crystal	case	functional	remark	result
bare, unpassivated (100) MgO	C atom (bonded to 2 F and C, and to O of the surface) of intact adsorbed hexafluorobutadiene, adsorption density 0.71 nm⁻²	r²SCAN on r²SCAN+rVV10 geometries	at best metastable, as a reacted form is lower	Bader charge on C in the ground state 1.53 e
hydroxylated m-ZrO2(-111) at a bridging OH coverage of 4.5 nm⁻²	C atom (bonded to 2 H and 2 C; one of 2 alike) of intact adsorbed Ru(EtCp)2, adsorption density 0.75 nm⁻²	r²SCAN on r²SCAN+rVV10 geometries	-	Bader charge on C in the ground state 0.05 e; Bader charge of C with the core hole (hole charge included) -1.10 e; gain in QTAIM electron population of the adsorbate due to the core hole (exaggerates the charge transfer) 0.06
Si(100)-(2×1), with one OH and one H on each dimer, and every OH on the same side of the row	C atom (bonded to 3 H and C; one of 4 alike) of intact adsorbed Hf(NEtMe)4, coverage 0.42 per nm²	r²SCAN on r²SCAN+rVV10 geometries	the surface is metastable, as it has a lower form; at best metastable, as a reacted form is lower	Bader charge on C in the ground state 0.01 e; Bader charge of C with the core hole (hole charge included) -1.10 e; gain in QTAIM electron population of the adsorbate due to the core hole (exaggerates the charge transfer) 0.07; initial-state C 1s CLS range over like atoms (max − min) 0.18 eV
clean (110) surface of tantalum	C atom (bonded to H and 2 C, and to Ta of the surface; one of 2 alike) of intact adsorbed HfCp(NMe2)3, adsorption density 0.81 nm⁻²	r²SCAN on r²SCAN+rVV10 geometries	partly dissociated, with a bond stretched by over 18%	Bader charge on C in the ground state -0.32 e; Bader charge of C with the core hole (hole charge included) -1.24 e; gain in QTAIM electron population of the adsorbate due to the core hole (exaggerates the charge transfer) 0.84; initial-state C 1s CLS range over like atoms (max − min) 0.12 eV